V_O near the a-HfO2/a-In2O3 interface, layer: amorphous In2O3, distance from interface 2: 6.5 Å, bonded atoms: 4 In by HSE06 (remark: one site in one model; a metastable level; the glass itself may hold the carrier; not converged with the cell's size; this method missed its lab check) => (+1/0) charge transition level above the VBM of amorphous In2O3 2.01 eV, trap level (+1/0) below EC of a-In2O3 0.03 eV, (+1/0) charge transition level above the VBM of amorphous HfO2 2.11 eV, trap level (+1/0) below EC of a-HfO2 3.45 eV
phosphorus at a coherent Σ3 (111)[1-10] twin boundary in face-centered cubic copper, substitutional at Cu site, 1.51 solute atoms/nm² by LAK + Landauer transport (remark: the same calculation in r2SCAN missed its lab check on pure metals' clean boundaries; the solute hardly binds there; the solute's site lies off the boundary plane; may not be converged) => change in specific resistance relative to the clean grain boundary 0.139 fΩ m², specific resistance (resistance × area) 0.165 fΩ m², average electron reflection coefficient 15.5 %, areal Landauer conductance 0.9419 ×10¹⁵ S/m²